r²SCAN ΔSCF predicts that a Cd–vacancy defect pair (CdIn–VP) in cubic InP in F-43m, #216 (charge +2, atom: In with 3 P at 2.49 to 2.50 Å, 3.1 Å from the defect) (remark: such values missed their lab check, which had only other elements; one k-point can split like atoms by about 0.3 eV) has a binding-energy shift of the In 3d photoemission peak from its position in the defect-free material of 1.04 eV, an initial-state contribution to the In 3d core-level shift relative to the perfect crystal of 1.09 eV and a final-state contribution to the In 3d core-level shift relative to the perfect crystal of -0.05 eV.
HSE06 ΔSCF on r²SCAN geometries gives an In atom (neighbours O at 2.05, 2.08, 2.16, 2.27 and 2.29 Å; nearest metal Ga at 3.00 Å) in indium gallium oxide (amorphous, 2 In per 1 Ga) (undefected host, quenched structure no. 8) (remark: not checked against measurements; a learned potential made the glass) an indium 3d core-level binding energy minus its mean value in the film without defects of 0.35 eV.
r²SCAN ΔSCF predicts that an In atom (with a share of the trapped electrons; neighbours O at 2.12, 2.12, 2.23 and 2.23 Å; nearest metal In at 2.88 Å; 3.61 Å from the defect) at an O vacancy (charge 0; the missing O was bonded to 3 In; nearest metals In at 2.1 Å, In at 2.2 Å, In at 2.8 Å, In at 3.6 Å and In at 3.6 Å) in amorphous phase of In-Ga-Zn-O with 10:1:1 cation stoichiometry (remark: not checked against measurements; a learned potential made the glass; it may ionize in a larger cell; includes a lasting rearrangement of the glass) has an indium 3d core-level binding energy minus its mean value in the film without defects of -0.17 eV.
HSE06 ΔSCF on r²SCAN geometries gives an In atom (with a share of the trapped electrons; neighbours O at 2.23, 2.25, 2.25, 2.27 and 2.35 Å; nearest metal Zn at 2.96 Å; 1.68 Å from the defect) at an O vacancy (charge 0; the missing O was bonded to 2 In and 1 Zn; nearest metals In at 1.7 Å, In at 1.9 Å, Zn at 2.0 Å, Zn at 2.9 Å and Ga at 3.6 Å) in amorphous phase of In-Ga-Zn-O with 2:1:2 cation stoichiometry (remark: not checked against measurements; a learned potential made the glass) an indium 3d core-level binding energy minus its mean value in the film without defects of -0.60 eV.
r²SCAN ΔSCF predicts that the metal atom (of those within 4 Å) whose 1s level changes most at an O vacancy (charge +2) in non-crystalline InGaZnO4 formed by cooling at 270 kelvin per picosecond (remark: not checked against measurements; a learned potential made the glass; without the cell's charged background, about 0.2 eV higher per unit of positive charge; some sites aren't minima in HSE06; some sites include a lasting rearrangement of the glass) has an In 3d core-level shift (CLS) averaged over 14 In sites and referenced to the mean In binding energy in the defect-free film of 0.42 eV, a lower end of the range of In 3d binding-energy shifts ΔEb at 14 In sites (zero at the In mean of the film without defects) of 0.02 eV, a maximum ΔEB(In 3d) over 14 In-occupied sites, referenced to the mean for In in the defect-free film of 0.85 eV and an average In 3d binding energy shift of the 8 In atoms coordinated by 5 O, with respect to the In average in the defect-free film of 0.31 eV.
r²SCAN ΔSCF predicts that an In atom (neighbours O at 2.09, 2.11, 2.16, 2.20, 2.22 and 2.26 Å; nearest metal Ga at 3.07 Å) in indium gallium oxide (amorphous, 1 In per 2 Ga) (undefected host, quenched structure no. 6) (remark: not checked against measurements; a learned potential made the glass) has an indium 3d core-level binding energy minus its mean value in the film without defects of -0.03 eV.
LAK ΔSCF on r²SCAN geometries predicts that an In atom (with a share of the trapped electrons; neighbours O at 2.13, 2.15, 2.25 and 2.25 Å; nearest metal In at 2.81 Å; 1.94 Å from the defect) at an O vacancy holding one H (charge -1; as H on metal; the missing O was bonded to 3 In and 1 Zn; nearest metals In at 1.9 Å, In at 2.1 Å, In at 2.6 Å, Zn at 2.7 Å and In at 2.9 Å) in indium zinc oxide (amorphous, 2 In per 1 Zn) (remark: not checked against measurements; a learned potential made the glass; it may ionize in a larger cell; metals trap two of the electrons, and in HSE06 such forms are almost never as stable as charge +1; without the cell's charged background, about 0.2 eV higher per unit of positive charge) has an indium 3d core-level binding energy minus its mean value in the film without defects of -0.23 eV.
HSE06 ΔSCF on r²SCAN geometries predicts that an In atom (neighbours O at 2.08, 2.08, 2.10, 2.14 and 2.28 Å; nearest metal In at 3.03 Å; 2.28 Å from the defect) at an O vacancy (charge +2; the missing O was bonded to 1 In and 2 Ga; nearest metals Ga at 2.1 Å, In at 2.3 Å, Ga at 2.4 Å, Ga at 3.0 Å and In at 3.5 Å) in indium gallium oxide (amorphous, 1 In per 1 Ga) (remark: not checked against measurements; a learned potential made the glass; without the cell's charged background, about 0.2 eV higher per unit of positive charge) has an indium 3d core-level binding energy minus its mean value in the film without defects of 0.31 eV.
LAK ΔSCF on r²SCAN geometries predicts that an In atom (neighbours O at 2.06, 2.08, 2.12, 2.12 and 2.39 Å; nearest metal In at 3.10 Å; 2.15 Å from the defect) at an O vacancy (charge +2; the missing O was bonded to 3 In and 1 Ga; nearest metals In at 2.2 Å, In at 2.3 Å, Ga at 2.4 Å, In at 2.5 Å and In at 3.3 Å) in amorphous phase of In-Ga-Zn-O with 2:1:1 cation stoichiometry (remark: not checked against measurements; a learned potential made the glass; without the cell's charged background, about 0.2 eV higher per unit of positive charge) has an indium 3d core-level binding energy minus its mean value in the film without defects of 0.62 eV.
HSE06 ΔSCF on r²SCAN geometries predicts that an In atom (with a share of the trapped electrons; neighbours O at 2.12, 2.15, 2.23 and 2.42 Å; nearest metal In at 2.95 Å; 1.82 Å from the defect) at an O vacancy with one H 3.4 Å away (charge -1; as H on metal; the missing O was bonded to 2 In, 1 Ga and 1 Zn; the metals nearest to the vacant site are In at 1.5 Å, In at 1.8 Å, In at 2.6 Å, In at 2.8 Å and Ga at 3.4 Å) in amorphous phase of In-Ga-Zn-O with 2:3:1 cation stoichiometry (remark: not checked against measurements; a learned potential made the glass; metals trap two of the electrons, and in HSE06 such forms are almost never as stable as charge +1; without the cell's charged background, about 0.2 eV higher per unit of positive charge) has an indium 3d core-level binding energy minus its mean value in the film without defects of 0.22 eV.
PBEsol ΔSCF on r²SCAN geometries gives an In–Ga defect pair (In(Ga)–Ga(i)) in beta-Ga2O3 in C2/m, #12 (charge +3, on the Ga site with 4 O at 1.84 to 1.87 Å and the Ga site with 6 O at 1.94 to 2.07 Å, atom: In with 6 O at 2.08 to 2.22 Å, part of the defect) (remark: such values missed their lab check, which had only other elements) an In 3d core-level shift with respect to In_Ga in the 0 charge state of 1.14 eV.
HSE06 ΔSCF on r²SCAN geometries gives an In atom (neighbours O at 2.10, 2.14, 2.17, 2.25 and 2.33 Å; H at 1.90 Å; nearest metal In at 3.05 Å; 1.9 Å from the defect) at interstitial H (charge -1; as H on metal; nearest metals In at 1.9 Å, In at 2.0 Å, Zn at 2.3 Å, Zn at 2.8 Å and In at 3.2 Å) in amorphous phase of In-Ga-Zn-O with 3:1:2 cation stoichiometry (remark: not checked against measurements; a learned potential made the glass; usually not the lowest form at this charge; without the cell's charged background, about 0.2 eV higher per unit of positive charge) an indium 3d core-level binding energy minus its mean value in the film without defects of -0.04 eV.
HSE06 ΔSCF on r²SCAN geometries gives a Ge–In defect pair (GeGa–InGa) in wurtzite GaN in P63mc, #186 (charge +1, atom: In with 4 N at 2.09 to 2.14 Å, part of the defect) (remark: such values missed their lab check, which had only other elements) an In 3d core-level shift with respect to In_Ga in the 0 charge state of 0.48 eV.
r²SCAN ΔSCF on HSE06 geometries gives an In atom (bonded to 5 O at 2.08 to 2.17 Å; 5.2 Å from the defect's centre; 1.2 Å into the amorphous InGaZnO4 from the interface) at an O vacancy with added H (charge +3; 2.4 Å into the amorphous InGaZnO4 from the interface) in a stack of bilayer model 2 of a-SiO2 on top of a-InGaZnO4 (remark: atoms' shifts narrowly missed their lab check; one small model of the interface; includes a wider rearrangement of the stack; an unsure alignment; atoms move off their sites; the passivant doesn't stay bonded at the defect) an In 3d binding energy shift relative to the average inside the defect-free amorphous InGaZnO4 of 0.49 eV.
HSE06 ΔSCF on r²SCAN geometries predicts that an In atom (neighbours O at 2.10, 2.13, 2.14 and 2.15 Å; H at 1.85 Å; nearest metal In at 3.15 Å; 1.85 Å from the defect) at an O vacancy with one H 2.5 Å away (charge -1; as H on metal; the missing O was bonded to 4 In; the metals nearest to the vacant site are In at 1.9 Å, In at 2.0 Å, In at 2.0 Å, In at 2.4 Å and In at 3.7 Å) in amorphous phase of In-Ga-Zn-O with 4:1:1 cation stoichiometry (remark: not checked against measurements; a learned potential made the glass; the structure isn't a minimum in HSE06; it may ionize in a larger cell; metals trap two of the electrons, and in HSE06 such forms are almost never as stable as charge +1; includes a lasting rearrangement of the glass; without the cell's charged background, about 0.2 eV higher per unit of positive charge) has an indium 3d core-level binding energy minus its mean value in the film without defects of -0.01 eV.
LAK ΔSCF on r²SCAN geometries gives an In atom (neighbours O at 2.06, 2.10, 2.12, 2.14 and 2.32 Å; nearest metal In at 3.16 Å; 2.47 Å from the defect) at an O vacancy (charge +2; the missing O was bonded to 3 In; nearest metals In at 2.3 Å, In at 2.5 Å, In at 2.8 Å, In at 3.2 Å and In at 3.2 Å) in indium zinc oxide (amorphous, 5 In per 1 Zn) (remark: not checked against measurements; a learned potential made the glass; without the cell's charged background, about 0.2 eV higher per unit of positive charge) an indium 3d core-level binding energy minus its mean value in the film without defects of 0.59 eV.
LAK ΔSCF on r²SCAN geometries gives an In atom (with a share of the trapped electrons; neighbours O at 2.07, 2.16, 2.24 and 2.38 Å; nearest metal In at 2.90 Å; 3.94 Å from the defect) at interstitial H (charge -1; as a hydroxyl; nearest metals Zn at 2.3 Å, Zn at 2.4 Å, Zn at 2.5 Å, In at 2.9 Å and Zn at 2.9 Å) in amorphous phase of In-Ga-Zn-O with 5:1:6 cation stoichiometry (remark: not checked against measurements; a learned potential made the glass; it may ionize in a larger cell; metals trap two of the electrons, and in HSE06 such forms are almost never as stable as charge +1; includes a lasting rearrangement of the glass; without the cell's charged background, about 0.2 eV higher per unit of positive charge) an indium 3d core-level binding energy minus its mean value in the film without defects of -0.79 eV.
r²SCAN ΔSCF gives an In atom (neighbours O at 2.08, 2.09, 2.10, 2.14 and 2.28 Å; nearest metal Zn at 3.05 Å) in indium zinc oxide (amorphous, 1 In per 2 Zn) (undefected host, quenched structure no. 6) (remark: not checked against measurements; a learned potential made the glass) an indium 3d core-level binding energy minus its mean value in the film without defects of 0.07 eV.
HSE06 ΔSCF predicts that an In atom (bonded to 6 O at 2.06 to 2.41 Å; 2.3 Å from the defect's centre; 5.4 Å into the amorphous InGa3Zn2O8 from the other interface) at an O vacancy (charge 0; 6.5 Å into the amorphous InGa3Zn2O8 from the interface) in a stack of Al2O3 on InGa3Zn2O8 (both amorphous) (remark: atoms' shifts narrowly missed their lab check; one small model of the interface) has a change in the same atom's In 3d binding energy on introducing the defect of 0.08 eV.
PBEsol ΔSCF on HSE06 geometries predicts that an In atom (bonded to 5 O at 2.02 to 2.20 Å; 2.9 Å from the defect's centre; 1.1 Å into the amorphous In3GaZn2O8 from the interface) at interstitial O (charge 0; 1.0 Å into the amorphous HfO2 from the interface) in a stack of HfO2 on In3GaZn2O8 (both amorphous) (remark: atoms' shifts narrowly missed their lab check; one small model of the interface) has an In 3d binding energy shift relative to the average inside the defect-free amorphous In3GaZn2O8 of -0.01 eV, an initial-state term of the In 3d XPS chemical shift, measured from the mean peak position within the amorphous In3GaZn2O8 layer of the model without the defect of 0.00 eV and a final-state contribution to the In 3d core-level shift relative to the mean line inside defect-free amorphous In3GaZn2O8 of -0.01 eV.
r²SCAN ΔSCF gives an In atom (with a share of the trapped electrons; neighbours O at 2.14, 2.17, 2.20, 2.27 and 2.49 Å; nearest metal Ga at 2.68 Å; 2.75 Å from the defect) at interstitial H (charge -1; as a hydroxyl; nearest metals Ga at 2.5 Å, In at 2.7 Å, In at 2.8 Å, In at 3.2 Å and Ga at 3.2 Å) in amorphous phase of In-Ga-Zn-O with 1:4:1 cation stoichiometry (remark: not checked against measurements; a learned potential made the glass; metals trap two of the electrons, and in HSE06 such forms are almost never as stable as charge +1; without the cell's charged background, about 0.2 eV higher per unit of positive charge) an indium 3d core-level binding energy minus its mean value in the film without defects of -0.67 eV.
LAK ΔSCF on r²SCAN geometries predicts that an In atom (neighbours O at 2.12, 2.17, 2.19, 2.21 and 2.40 Å; H at 1.91 Å; nearest metal In at 3.12 Å; 1.91 Å from the defect) at an O vacancy holding two H (charge 0; as two H on metals; the missing O was bonded to 3 In and 1 Zn; nearest metals In at 2.1 Å, In at 2.1 Å, Zn at 2.3 Å, In at 2.5 Å and Zn at 2.9 Å) in amorphous phase of In-Ga-Zn-O with 3:1:1 cation stoichiometry (remark: not checked against measurements; a learned potential made the glass) has an indium 3d core-level binding energy minus its mean value in the film without defects of 0.02 eV.
LAK ΔSCF on r²SCAN geometries gives an In atom (with a share of the trapped electrons; neighbours O at 2.14, 2.17, 2.19, 2.21 and 2.32 Å; nearest metal In at 3.00 Å; 2.94 Å from the defect) at interstitial H (charge -1; as a hydroxyl; nearest metals In at 2.3 Å, In at 2.6 Å, In at 2.7 Å, In at 2.9 Å and In at 3.0 Å) in a-In2O3 (remark: not checked against measurements; a learned potential made the glass; metals trap two of the electrons, and in HSE06 such forms are almost never as stable as charge +1; includes a lasting rearrangement of the glass; without the cell's charged background, about 0.2 eV higher per unit of positive charge) an indium 3d core-level binding energy minus its mean value in the film without defects of 0.02 eV.
LAK ΔSCF on r²SCAN geometries gives an In atom (with a share of the trapped electrons; neighbours O at 2.18, 2.19, 2.22 and 2.41 Å; nearest metal Zn at 2.59 Å; 2.67 Å from the defect) at interstitial H (charge -1; as a hydroxyl; nearest metals Zn at 2.4 Å, Zn at 2.4 Å, Ga at 2.6 Å, In at 2.7 Å and Ga at 3.0 Å) in amorphous phase of In-Ga-Zn-O with 1:3:6 cation stoichiometry (remark: not checked against measurements; a learned potential made the glass; metals trap two of the electrons, and in HSE06 such forms are almost never as stable as charge +1; includes a lasting rearrangement of the glass; without the cell's charged background, about 0.2 eV higher per unit of positive charge) an indium 3d core-level binding energy minus its mean value in the film without defects of -0.36 eV.
r²SCAN ΔSCF predicts that an In atom (with a share of the trapped electrons; neighbours O at 2.13, 2.14, 2.19 and 2.33 Å; nearest metal In at 2.92 Å; 2.01 Å from the defect) at an O vacancy (charge 0; the missing O was bonded to 4 In; nearest metals In at 1.4 Å, In at 2.0 Å, In at 2.4 Å, In at 2.5 Å and Zn at 3.3 Å) in amorphous In-Zn oxide (In:Zn = 1:1) (remark: not checked against measurements; a learned potential made the glass) has an indium 3d core-level binding energy minus its mean value in the film without defects of 0.07 eV.
HSE06 ΔSCF on r²SCAN geometries gives an In atom (with a share of the trapped electrons; neighbours O at 2.17, 2.20, 2.34, 2.41 and 2.56 Å; nearest metal In at 3.03 Å; 1.94 Å from the defect) at an O vacancy (charge 0; the missing O was bonded to 2 In, 1 Ga and 1 Zn; nearest metals In at 1.7 Å, In at 1.9 Å, Zn at 2.6 Å, Ga at 3.2 Å and Ga at 3.3 Å) in amorphous In-Ga-Zn oxide (In:Ga:Zn = 5:1:3) (remark: not checked against measurements; a learned potential made the glass) an indium 3d core-level binding energy minus its mean value in the film without defects of -0.09 eV.
HSE06 ΔSCF gives an In atom (bonded to 6 O at 2.15 to 2.41 Å; bonded to the added O; 0.6 Å into the amorphous InGaZn4O7 from the interface) at interstitial O (charge 0; 2.5 Å into the amorphous InGaZn4O7 from the interface) in a stack of amorphous Al2O3 on amorphous InGaZn4O7 (remark: atoms' shifts narrowly missed their lab check; one small model of the interface; includes a wider rearrangement of the stack; atoms move off their sites) an In 3d binding energy shift relative to the average inside the defect-free amorphous InGaZn4O7 of 0.32 eV.
r²SCAN ΔSCF predicts that an In atom (with a share of the trapped electrons; neighbours O at 2.19, 2.22, 2.32 and 2.33 Å; nearest metal Ga at 2.78 Å; 2.63 Å from the defect) at interstitial H (charge -1; as a hydroxyl; nearest metals Ga at 2.4 Å, In at 2.6 Å, Ga at 2.7 Å, Ga at 2.9 Å and Ga at 2.9 Å) in indium gallium oxide (amorphous, 1 In per 5 Ga) (remark: not checked against measurements; a learned potential made the glass; metals trap two of the electrons, and in HSE06 such forms are almost never as stable as charge +1; without the cell's charged background, about 0.2 eV higher per unit of positive charge) has an indium 3d core-level binding energy minus its mean value in the film without defects of -0.54 eV.
r²SCAN ΔSCF predicts that an In atom (neighbours O at 2.05, 2.11, 2.11, 2.22 and 2.26 Å; nearest metal Ga at 2.91 Å; 2.28 Å from the defect) at an O vacancy (charge +2; the missing O was bonded to 1 In and 2 Ga; nearest metals In at 2.3 Å, Ga at 2.3 Å, Ga at 2.4 Å, In at 2.9 Å and In at 3.4 Å) in amorphous phase of In-Ga-Zn-O with 3:2:1 cation stoichiometry (remark: not checked against measurements; a learned potential made the glass; includes a lasting rearrangement of the glass; without the cell's charged background, about 0.2 eV higher per unit of positive charge) has an indium 3d core-level binding energy minus its mean value in the film without defects of 0.51 eV.
PBEsol ΔSCF on r²SCAN geometries predicts that an In–vacancy defect pair (InCd–VCd) in sphalerite-type CdTe (charge -1, atom: In with 4 Te at 2.77 to 2.85 Å, part of the defect) (remark: such values missed their lab check, which had only other elements) has an In 3d core-level shift with respect to In_Cd in the +1 charge state of -0.55 eV.
LAK ΔSCF on r²SCAN geometries predicts that an In atom (with a share of the trapped electrons; neighbours O at 2.15, 2.17, 2.21 and 2.27 Å; nearest metal In at 3.02 Å; 1.74 Å from the defect) at an O vacancy holding one H (charge -1; as H on metal; the missing O was bonded to 4 In; nearest metals In at 1.7 Å, In at 2.3 Å, In at 2.4 Å, In at 2.7 Å and In at 3.2 Å) in indium gallium oxide (amorphous, 3 In per 1 Ga) (remark: not checked against measurements; a learned potential made the glass; it may ionize in a larger cell; metals trap two of the electrons, and in HSE06 such forms are almost never as stable as charge +1; without the cell's charged background, about 0.2 eV higher per unit of positive charge) has an indium 3d core-level binding energy minus its mean value in the film without defects of -0.61 eV.
PBEsol ΔSCF on HSE06 geometries predicts that an In atom (bonded to 6 O at 1.99 to 2.46 Å; 3.6 Å from the defect's centre; 6.6 Å into the amorphous In3GaZn2O8 from the other interface) at an O vacancy (charge +2; 6.8 Å into the amorphous In3GaZn2O8 from the interface) in a stack of Al2O3 on In3GaZn2O8 (both amorphous) (remark: atoms' shifts narrowly missed their lab check; one small model of the interface; includes a wider rearrangement of the stack; an unsure alignment) has an In 3d binding energy shift relative to the average inside the defect-free amorphous In3GaZn2O8 of 0.23 eV, an initial-state term of the In 3d XPS chemical shift, measured from the mean peak position within the amorphous In3GaZn2O8 layer of the model without the defect of 0.24 eV and a final-state contribution to the In 3d core-level shift relative to the mean line inside defect-free amorphous In3GaZn2O8 of -0.01 eV.